{"formula": "aqueous [Pb(C5H7O2)(OH)]", "case": "distorted trigonal pyramidal, singlet, ligand bound by 2 carbonyl O; ligand, in any protonation state: acetylacetonate", "xc": "B3LYP-D4/C-PCM with no outer waters", "distance from the most positive H to its bonded O atom [Å]": 0.970, "E_ZPE [kJ/mol]": 320.8, "Pb coordination number": 3}